HSE06 with spin–orbit coupling gives In0.3125Ga0.6875As0.4375P0.125Sb0.4375/Hg0.375Mg0.625Se0.8125Te0.1875 on InAs(110) (remark: this method failed a lab check: barrier for electrons) an Ec(Hg0.375Mg0.625Se0.8125Te0.1875) - Ec(In0.3125Ga0.6875As0.4375P0.125Sb0.4375) of 0.194 eV.
r2SCAN+rVV10 with HSE06 band edges predicts that the Sm2O2Se(01-11)/SiB3(110) heterointerface (remark: 4f levels left out) has an Ev(Sm2O2Se) - Ev(SiB3) of -0.96 eV and an Ec(Sm2O2Se) - Ec(SiB3) of -0.17 eV.
r2SCAN+rVV10 with HSE06 band edges predicts that the SrGa2Te4(010)/Te(10-10) heterointerface has an Ev(SrGa2Te4) - Ev(Te) of 0.01 eV and an Ec(SrGa2Te4) - Ec(Te) of 0.44 eV.
r2SCAN+rVV10 gives a film of CoSi(110) on InGaSb2(100) [zincblende (110)] (remark: this method failed a lab check: work of separation) a work per unit area to separate the interface into two free surfaces of 1.51 J/m^2.
r2SCAN+rVV10 with HSE06 band edges predicts that a V(110) coating on BaO-terminated BaTiO3(001) (remark: the interface didn't stay intact) has an n-type Schottky barrier of -0.15 eV.
a dielectric-dependent hybrid with spin–orbit coupling gives K0.5Na0.5TaO3/KTaO3 on KTaO3(001) (remark: this method failed a lab check: barrier for electrons) an Ec(KTaO3) - Ec(K0.5Na0.5TaO3) of -0.109 eV.
HSE06 with spin–orbit coupling predicts that the InxAl1−xAs (x = 0.5)/InAs1−xPx (x = 0.8125) heterojunction (substrate: InP(001)) has an Ec(InAs0.1875P0.8125) - Ec(In0.5Al0.5As) of -0.318 eV, an Ev(In0.5Al0.5As) - Ev(InAs0.1875P0.8125) of 0.056 eV, a computed Eg(In0.5Al0.5As) of 1.429 eV and a computed Eg(InAs0.1875P0.8125) of 1.166 eV.
r2SCAN+rVV10 gives a Sn(100) coating on B-terminated ZrB2(0001) a reversible work per unit area to separate the interface into two free surfaces of 2.40 J/m^2, a min(W_sep, 2γ_metal) of 1.19 J/m^2, a contact angle (CA) of 0 ° and an interface spacing of 2.29 angstrom.